First-principles data

Calculations on Zr2TiGe6 (Cmcm) with r2SCAN meta-GGA yield a formation energy from the elements of -0.54 eV/atom. Calculations on CsTi3O6 (Immm) with r2SCAN+rVV10 (remark: the magnetic order is undecided) yield a net magnetic moment μ of 0.10 μB/atom.